{"formula": "AlBN₂ (112̄0)", "sg": "R3m", "case": "8.5 Å slab", "xc": "sX-LDA", "E_vac − E_CBM [eV]": 2.45}
{"formula": "Na₃GaI₄", "sg": "I4/mmm", "xc": "DFT (PBEsol)", "average electron effective mass [m₀]": 0.28}
{"formula": "MgVF₆", "sg": "R3̄", "case": "S_F defect, 1-in-24 replacement", "xc": "DFT (PBEsol)", "electron spin polarization in an energy window around EF [%]": 91.38, "total magnetic moment per cell [μB]": 3, "highest spin moment of any atom [μB]": 0.851}
{"formula": "CsKMgSnS₄", "sg": "I222", "xc": "r2SCAN meta-GGA", "mean K–neighbor distance (10 nearest neighbors) [angstrom]": 3.478}
{"formula": "Pd8In2Bi", "sg": "P4/mmm", "case": "neutral Bi-on-Pd antisite (site 1 of 3), 33-atom cell", "xc": "r2SCAN meta-GGA", "mean outward displacement of first-shell atoms from the defect site [angstrom]": 0.079, "max. displacement of host atoms [angstrom]": 0.262}
{"formula": "PtAu15", "sg": "P-6m2", "case": "Zn substituting for Au (site 2 of 5), 2.22% Zn", "xc": "DFT (PBEsol)", "DOS within ~0.4 eV of EF [states/eV per atom]": 0.314}
{"formula": "Cd₂SSe", "sg": "P3m1", "xc": "r2SCAN meta-GGA", "volume [Å^3/atom]": 27.2}
{"formula": "Ni5GaSe8", "sg": "I-4m2", "case": "P substituting for Se (next to 1 Ga and 3 Ni), 1 in 16", "xc": "AM05", "remark": "doubtful: it includes the strain energy of another functional's geometry", "substitutional energy [eV]": 0.22}